Simulation summary

Calculations on ordered PbMg₃Se₂Te₁.₅S₀.₅ (Fmm2) (-3% biaxial strain in the (001) plane, other dimensions held) with DFT (PBEsol) yield an energy relative to the unstrained structure of 14.26 meV per atom and a mean biaxial stress (tension positive) of -2.591 GPa.

With r2SCAN+D3(BJ), we obtain for BAl₄P₄As (I4̄) (remark: doubtful: it includes the strain energy of another functional's geometry) a formation energy of -0.6 eV atom⁻¹.

Calculations on LiAgCrO4 (I-4) (+3.6% uniaxial strain along [001]) with hybrid DFT (HSE06) yield a computed minimum direct band gap of 3.386 eV, a median optical transition energy of 7.554 eV, an energy relative to the unstrained structure of 1.618 meV per atom and an axial stress under uniaxial loading (tensile positive) of 0.982 GPa.

With DFT (PBEsol), we obtain for YFeCd₅ (P4/mmm) (+1.6% biaxial strain in the (110) plane, other dimensions held) (remark: not the ground state) an average distance from each atom to its closest neighbor of 2.857 Å, a minimum first-shell distance around Cd of 2.737 Å and a maximum first-shell bond length around cadmium of 3.325 Å.

Calculations on Sr₂PtO₄ (Cmmm) with MACE-MPA-0 (machine-learned potential) yield a V/N of 17 Å^3/atom.

With HISS, we obtain for Ca3BeGe6 (Pm) an average DOS within approximately ±0.2 eV of the Fermi level of 0.214 states/eV per atom.

With DFT (r2SCAN), we obtain for Ag₂CdSnSe₂Te₂ (C2) a V/N of 31 Å^3/atom.

With mBJ, we obtain for pyrochlore Lu₂Pt₂O₇ an electron effective mass of 1.30 m_e.

With revTPSS, we obtain for MgScAl₆ (P4/mmm) (+0.5% biaxial strain in the (001) plane) a V/N of 17 Å^3/atom.

Calculations on BaAl2HfO6 (P21/c) (at 2.5 GPa) with hybrid DFT (HSE06) yield a computed minimum direct band gap of 5.544 eV.

With hybrid DFT (HSE06), we obtain for CaPb₂S₃ (P3̄m1) (on the lattice of CaSn2S3) an average distance from each atom to its closest neighbor of 2.879 Å and a Pb-site bond length averaged over the 6 nearest neighbours of 2.940 Å.

Calculations on NaLi₂Y₃S₆ (C2/m) with r2SCAN+SOC yield a hole effective mass (harmonic mean over directions) of 1.041 m_e.

Calculations on In₅SbSe₉ (P31m) with HSE03 yield a computed bandgap of 0.6 eV.

With PBEsol0, we obtain for Ba₂TiO₃F₂ (P4/nmm) a computed bandgap of 4.6 eV.

Calculations on Co4AgPd (P4/mmm) with SCAN yield a net magnetization of 1.3 μB/atom.

Calculations on SrMnCl₄ (P2/m) (spins parallel) with TM yield a net magnetization of 0.8 μB/atom.